Calculated properties

We ran HSE06 on fluorite-type SrF2 (sheared by +1.5% between the [001] and [110] axes) and found that its computed band gap is 8.99 eV. We ran HSE06 on trigonal As1 H1 In1 Rb1 in No. 156 and found that its computed band gap is 1.44 eV.